slab model of the monoclinic HfO₂ (-111) surface (P21/c, free-standing, 6 cation layers), bare, doped with 1 La for Hf and 1 interstitial H per 44 Å² cell, dopants in the second cation layer; r2SCAN on r2SCAN+rVV10 geometries (remark: not checked against measurements); dopant solution energy (H₂O and hexagonal La₂O₃ consumed, monoclinic HfO₂ formed) 0.992 eV per La; change in vacuum-level offset upon doping (face nearer the dopants minus far face) 0.66 eV